[r²SCAN+U] MnF4 (space group P-421m), element: Li: mean binding energy of Li in the voids = 5.72 eV per atom, mean voltage on filling with Li = 5.72 V, swelling on filling with Li = 12.2 %, Li atoms taken up per formula unit = 0.5, energy above rivals once filled with Li = 25 meV per atom
[r²SCAN+U] R-MnO2, element: Li: mean binding energy of Li in the voids = 3.27 eV per atom, mean voltage on filling with Li = 3.27 V, swelling on filling with Li = 14.6 %, Li atoms taken up per formula unit = 0.5, energy above rivals once filled with Li = 35 meV per atom
[r²SCAN+U] NiCr2O7 (space group C2), element: Li: mean binding energy of Li in the voids = 3.42 eV per atom, mean voltage on filling with Li = 3.42 V, swelling on filling with Li = -2.3 %, Li atoms taken up per formula unit = 1, energy above rivals once filled with Li = 88 meV per atom
[DFT (r2SCAN)] monoclinic AlCrVO7 (space group P2_1/c, No. 14), element: Li: mean binding energy of Li in the voids = 3.58 eV per atom, mean voltage on filling with Li = 3.58 V, swelling on filling with Li = -3.8 %, energy above rivals once filled with Li = 87 meV per atom, mean voltage of filling it with Li = 3.58 V
[r²SCAN+U] triclinic Mn2CrO6 (space group P-1, No. 2), element: Li: mean binding energy of Li in the voids = 3.65 eV per atom, mean voltage on filling with Li = 3.65 V, swelling on filling with Li = 4.8 %, energy above rivals once filled with Li = 42 meV per atom, mean voltage of filling it with Li = 3.65 V
[r²SCAN+U] CrO(AsO4) (space group Cc), element: Li: mean binding energy of Li in the voids = 3.44 eV per atom, mean voltage on filling with Li = 3.44 V, swelling on filling with Li = 5.2 %, Li atoms taken up per formula unit = 1, energy above rivals once filled with Li = 148 meV per atom
[r²SCAN+U] triclinic CrAs2O7 (space group P1, No. 1), element: Li: mean binding energy of Li in the voids = 5.00 eV per atom, mean voltage on filling with Li = 5.00 V, swelling on filling with Li = 5.1 %, Li atoms taken up per formula unit = 1, energy above rivals once filled with Li = -13 meV per atom
[r²SCAN+U] monoclinic CrO2 (space group C2/m, No. 12), element: Li: mean binding energy of Li in the voids = 3.75 eV per atom, mean voltage on filling with Li = 3.75 V, swelling on filling with Li = 3.2 %, energy above rivals once filled with Li = 20 meV per atom, mean voltage of filling it with Li = 3.75 V
[DFT (r2SCAN)] triclinic Cr4O11 (space group P1, No. 1), element: Li: mean binding energy of Li in the voids = 4.58 eV per atom, mean voltage on filling with Li = 4.58 V, swelling on filling with Li = 4.9 %, Li atoms taken up per formula unit = 1, energy above rivals once filled with Li = 24 meV per atom
[r²SCAN+U] monoclinic CuNiCo3O8 (space group Cm, No. 8), element: Li: mean binding energy of Li in the voids = 5.02 eV per atom, mean voltage on filling with Li = 5.02 V, swelling on filling with Li = 0.8 %, energy above rivals once filled with Li = 15 meV per atom, mean voltage of filling it with Li = 5.02 V